Calculated properties

When trigonal MgZn5Te6 (space group #156) is calculated with DFT (r2SCAN), the volume is 29.4 Å³/atom.
When BaSrCu2As2 (space group P-3m1) is calculated with DFT (PBEsol), the volume is 22.9 Å³/atom.
We ran MS0 on tetragonal TiPdAu (space group #107) (-1% biaxial strain in the (110) plane) and found that its volume is 15.5 Å³/atom.
We ran TM on Ga2Si2O7 (space group C2/m) and found that its volume is 10.5 Å³/atom.
We ran DFT (PBEsol) on MgZnSi2As4 (space group I-4) and found that its volume is 22.3 Å³/atom.
When orthorhombic Sb3GaN2As2 (space group #35) is calculated with DFT (r2SCAN), the volume is 21.6 Å³/atom.
When cubic IrRhZnAl (space group #216) (-2.4% biaxial strain in the (110) plane) is calculated with SevenNet-l3i5 (machine-learned potential), the volume is 13.5 Å³/atom.
We ran r2SCAN+rVV10 on tetragonal germanium diselenide (space group #140) and found that its volume is 22.2 Å³/atom.
We ran vdW-DF2 on rhombohedral Sn3H12GaN (space group #160) and found that its volume is 16.1 Å³/atom.
We ran PET-OMat-S (machine-learned potential) on tetragonal MgY2Cd (space group #99) and found that its volume is 27.3 Å³/atom.
When orthorhombic Al3SnCu2 (space group #42) is calculated with r2SCAN+SOC, the volume is 15.8 Å³/atom.
We ran DFT (r2SCAN) on Hf2ZrGa3Al6 (space group Fmmm) (+1.6% biaxial strain in the (001) plane) and found that its volume is 17.7 Å³/atom.